Simulation summary

CCSD(T)//ωB97X-D3(BJ) gives the gas-phase dissociation TeCl(OSiMe3) → Te(OSiMe3) + Cl (remark: not checked against measurements) a 0 K bond dissociation energy of 2.69 eV.
HISS predicts that a Pb atom occupying a Zr lattice site in m-zirconium(IV) oxide (M_tot = 1 μ_B at q = -1, M_tot = 0 μ_B at q = -2) (remark: one charge is never the lowest (negative U); the host also self-traps holes; such barriers missed their lab check, and real ones can be far lower) has a classical hole-capture energy barrier from the crossing of the configuration-coordinate curves, initial charge -2 of 1.58 eV and a Marcus barrier for valence-band hole capture by the -2 charge state of 1.20 eV.